Crystal	Case	Method	Remark	Quadrupole coupling C_Q of ²H [MHz]	Field-gradient asymmetry η
InGaZnO4 (amorphous, low density, 5.24 g/cm³)	H atom (neighbours Ga at 1.52 Å (which has 3 O), Zn at 1.94 Å (4 O); nearest O at 2.05 and 2.73 Å) at an O vacancy holding one H (charge -1; as H on metal; the missing O was bonded to 1 In, 2 Ga and 1 Zn; nearest metals Zn at 1.6 Å, In at 2.0 Å, Ga at 2.3 Å, In at 3.2 Å and Ga at 3.4 Å)	HSE06 on r2SCAN geometries	such values missed their lab check, which had only other elements; a learned potential made the glass; it may ionize in a larger cell; metals trap two of the electrons, and in HSE06 such forms are almost never as stable as charge +1	0.085	0.21